First-principles data

Formula	Space group	expt.	Theory	Formation energy [eV/atom]
Hg₂SnGeAs₄	No. 82	-	r2SCAN+rVV10	-0.01
Pd₅Au₃InSn	No. 12	-	r²SCAN	-0.38
In₁₇PaMo₂TcO₃₆	No. 1	-	r²SCAN	-1.95
PdGa₅Al₃O₁₄	No. 1	-	r²SCAN	-2.23
Zn₅Al₁₈O₃₂	No. 111	-	HSE	-2.88
NiGeTe	No. 198	-	r²SCAN	-0.12
Cs2Lu2Ti3O10	C2/c	-	r2SCAN+U+rVV10	-3.28
LiRu₂O₄	No. 62	-	r²SCAN	-1.30
NaScHf₂S₆	No. 162	-	r²SCAN	-1.89
Ni4B3	Pnma	formation enthalpy = -179.1 kJ/mol, or -0.2652 eV/atom (orthorhombic, 298 K)	GGA-PBEsol	-0.34
LuB3C3	P-62m	-	r2SCANh	-0.36
Sm₂FeRh₅B₂	No. 127	-	r²SCAN	-0.64
AlB2-type HfB₂	-	formation enthalpy = -336.1 kJ/mol (298 K)	r²SCAN	-1.07
Ta3Pd6Hg2	Immm	-	r2SCAN+rVV10	-0.33
Mg₂₃SnW₈O₄₈	No. 1	-	r2SCANh	-2.65
NaBe₂Ge₃P₇	No. 59	-	r²SCAN	-0.27
CdS₂O₆F₂	No. 147	-	r2SCAN+D4	-1.65
CaSnAs2	I-42d	-	HSE06+D3	-0.56
GaAl₂GeSiAs₃	No. 160	-	r²SCAN	-0.40
CuVMoO₅(TeO₃)	No. 14	-	r²SCAN	-1.71
CsBa11Th4Au24Zn8	P6mm	-	r²SCAN	-0.68
BiRhTi₄Sn₁₄O₄₀	No. 1	-	r2SCANh	-2.05
Fe2PtB	Cmcm	-	r²SCAN	-0.23
AcAt3	P63/m	-	r2SCAN+rVV10	-1.54
Ca₄TeS₃	No. 11	-	r2SCAN+rVV10	-2.30
CuCoO₂	No. 131	-	r2SCAN+U	-1.00
BaSrSiO4	P212121	-	r²SCAN	-3.29
MgTi2N3	C2/m	-	r²SCAN	-1.70
Ca₂GeSiN₄	No. 82	-	HSE	-0.97
Sr7Sb2O12	R32	-	r²SCAN	-2.68
NdOs₄P₁₂	No. 204	-	r²SCAN	-0.68
Hf₄Fe₄Ge₇	No. 139	-	r²SCAN	-0.43